DFT results

1. a-Al2O3 with 7.2 F/nm², reaction Hf(MeCp)2Me(OMe) → Hf(MeCp)2(OMe)* + Me* (Hf(MeCp)2Me(OMe) = methoxo(methyl)bis(methylcyclopentadienyl)hafnium), in-plane cell area 2.22 nm²: HSE06-D3(BJ)//r²SCAN+rVV10 (remark: r2SCAN+rVV10 missed its lab check on barriers; a lower path may exist; a structure isn't fully relaxed; one patch of a glass that a learned potential made; the slab has a lower form) E_a from the adsorbed state 1.76 eV, energy of the transition state with respect to the separated reactants -0.56 eV